HSE06 run on N_O substitutional defect in the W(110)/m-HfO2(010)/W(110) heterostructure, 1.5 angstrom from the electrode's outer atomic plane at interface no. 1, bonding partners 1 Hf and 2 W, 9.4×10¹³ per square centimetre (remark: one site in one model; the defect moves or rebonds away from this site) finished: number of Bader electrons that the electrode gains from the defect = -0.38, Bader charge of the N atom = -1.72 e
LAK run on interstitial H in a stack of orthorhombic Hf0.5Zr0.5O2 between W(001) electrodes with 6.0 more O per nm², 0.9 Å from the electrode's outer plane at interface 2, 7.5×10¹³ per cm² (remark: one site in one model) finished: number of Bader electrons that the electrode gains from the defect = -0.39, Bader charge of the H atom = -0.50 e